First-principles data

Within r2SCAN+rVV10, polar orthorhombic (Pca21) ZrO2 ((111) film at +2% biaxial strain, lowest unconstrained path found for polarization reversal in 32 formula units) is found to have a transition-state volume per cation of 34.42 Å³ and a theoretical band gap (at the transition state) of 4.7 eV.

Within r2SCAN+rVV10, wurtzite-structure AlN with 8.33% of its cation sites occupied by B (ε = +2% (biaxial), (0001) film, Al$_{44}$B$_{4}$N$_{48}$ SQS supercell, collective wurtzite-to-wurtzite inversion via the layered-hexagonal geometry) is found to have a transition-state volume per cation of 18.71 Å³, a transition-state c/a ratio of 1.419 and a theoretical band gap (at the transition state) of 3.9 eV.

AlN:Sb (16.7 cat%), layered hexagonal structure with the layers fixed flat (0 GPa, Al$_{40}$Sb$_{8}$N$_{48}$ quasirandom supercell, single configuration) was studied in r2SCAN+rVV10, where its volume per cation equals 21.67 Å³ and its ratio of lattice constants c/a equals 1.246.

polar o-ZrO$_{2}$ with 3.12% of the cations replaced by Sr and 1.56% of the O sites left vacant as compensation (film orientation (001), +1% biaxial strain, Zr$_{31}$SrO$_{63}$ simulation cell, one quasi-random structure) was studied in r2SCAN+rVV10, where its volume per cation equals 34.63 Å³, its ⟨δ$_{polar}$⟩ of the anions from fluorite sites equals 0.271 Å and its mean biaxial stress (tension positive) equals 4.1 GPa.